| Crystal | Symmetry | Case | Functional | Remark | Result |
|---|---|---|---|---|---|
| amorphous In-Ga-Zn oxide (In:Ga:Zn = 5:1:3) | - | O atom (bonded to 4 In; 2.93 Å from the defect) at an O vacancy (charge 0; the missing O was bonded to 2 In, 1 Ga and 1 Zn; nearest metals Ga at 1.7 Å, Zn at 1.7 Å, In at 2.5 Å, In at 3.0 Å and Ga at 3.5 Å) | r²SCAN | not checked against measurements; a learned potential made the glass; with the core hole its sign may differ | O 1s XPS binding energy shift (initial-state approximation) referenced to the mean of all O sites in the defect-free film 0.30 eV; O 1s binding energy shift in the initial-state approximation, relative to the same atom without the defect -0.01 eV |
| Mo (110), bare | - | Mo(CO)6 adsorbed on a full inhibitor layer of aniline (bound by aniline → C6H6N* + ½ H2; 2.6 per nm²), 1.54 nm² periodic slab, gas held at 10 Pa | transition-state theory on rev-vdW-DF2//r2SCAN+rVV10 | not checked against measurements; with estimated vibrations | log10 of the fractional coverage of physisorbed or chemisorbed intact molecules in equilibrium with the gas at 250 °C, not counting reactions -9.3 |
| gas-phase dissociative ionization e⁻ + PhOMe → C7H7O⁺ (SMILES [CH2]Oc1ccccc1) + H + 2 e⁻ | - | parent molecule: anisole | CCSD(T)//ωB97X-D3(BJ) | - | thermochemical onset at 0 K 11.02 eV |
| Ru9Zn7Sb8 | Fm-3m | r2SCAN structure | PBEsol + Boltzmann transport with a constant mean free path | the same calculation in r2SCAN missed its lab check; the mean Hall coefficient's sign depends on the scattering that is assumed | ordinary R$_{H}$ (295 K, B → 0) 3.90 ×10⁻¹⁰ m³/C |
| ZrCl$_{4}$/monoclinic HfO$_{2}$($\bar{1}$11) adsorption system, bare surface | - | adsorbed as the whole molecule, 0.76 per square nanometre | r2SCAN+rVV10 | not checked against measurements; partly dissociated, with a bond stretched by over 18% | energy of adsorption, negative when adsorption is favorable -3.50 eV |
| a 3-atom Ti cluster on Si(111), with one CH3 on each top Si atom | - | lowest form found, unreacted with the surface | GGA-PBEsol | the same calculation in r2SCAN+rVV10 missed its lab check; an atom lies within the surface; may include a change of the surface itself; includes the cost of raising sunken adatoms to the surface; rests on an intact structure that is metastable against reacting with the surface | E$_{detach}$ (one atom to an isolated adatom) -1.62 eV |
| NiSi (MnP-type), (110) twin boundary, Cl on Ni site | - | 1 solute atom per 0.68 nm² | r²SCAN | not checked against measurements; the solute relaxes over 1 Å off that site | segregation energy at the most stable site, relative to a substitutional site in bulk NiSi (negative = favorable segregation) -1.18 eV |
| gas-phase dissociative ionization e⁻ + BeMe2 → BeMe + CH3⁺ + 2 e⁻ | - | - | r2SCAN-D4//ωB97X-D3(BJ) | not checked against measurements | thermochemical onset at 0 K 13.83 eV |